DFT results

blue gold (In₂Au), titanium substitutional on indium (Ti_In), 12.5% Ti
functional: PBEsol+DMFT
largest lasting moment of a d shell in the paramagnet: 0.469 μB
largest instantaneous moment of a d shell: 1.699 μB

Ca₃Sr₂Ba₄ (C2/m), (010) surface, 9.3 Å film
functional: vdW-DF2
density of states within about 0.2 eV of the Fermi level: 0.994 states/eV per atom